Calculated properties

crystal, symmetry, system, functional, remark, result
Sr₂NbWO₆, #83, P = 4 GPa, PET-OMAD-S (machine-learned potential), -, atomic volume 12 Å3/atom
ScBN₂, #123, -, PET-OMAD-S (machine-learned potential), without LO-TO splitting, highest phonon wavenumber at q = 0 (without LO–TO splitting) 745 cm-1
VPt2Se6, C2/m, -, PBE+D3(BJ), -, total magnetic moment per atom 0.2 Bohr magnetons per atom
Ba3SrCo4O12, Pm, spins alternating (001) planes, PBEsol, -, atomic volume 13 Å3/atom
LiAgGeO₃, #25, -1% uniaxial strain parallel to [001], PBE, -, computed lowest direct band-gap energy E_dir 1.105 eV
Li3Cu4NbO8, C2/m, -2.4% uniaxial strain along [001], PBEsol, -, unit cell dimension a 10.87 angstrom; length of lattice vector b 5.681 angstrom; lattice parameter c 5.690 angstrom; ρ 5.431 g/cm³; mean NN distance 1.978 angstrom; shortest center-to-vertex distance in the O coordination polyhedron 1.941 angstrom
NbSiC2, P3m1, "+2% biaxial strain in the (0001) plane, other dimensions held", PBE, -, mean NN distance 1.990 angstrom; shortest center-to-vertex distance in the C coordination polyhedron 1.921 angstrom; maximum first-shell bond length around carbon 2.169 angstrom
LiAgGa2S4, I-42m, -1.2% biaxial strain in the (001) plane, PET-OMat-S+D3(BJ) (machine-learned potential), -, E_strained − E_unstrained 1.619 meV per atom; mean biaxial stress (tension positive) -1.062 GPa